Calculated properties

crystal, space group, case, theory, result
Sb4Se3S3, Pmc21, Ni on Sb's site, "the study of a defect (r²SCAN+rVV10, along one configuration coordinate)", total Huang-Rhys (HR) factor of the defect centre 54.5
Ca2Na3SbS6, C2/m, -, "the study of doping limits (r²SCAN, against HSE06's band edges)", p-type pinning energy relative to the VBM 0.93 eV; n-type Fermi-level pinning position below the conduction band edge 0.102 eV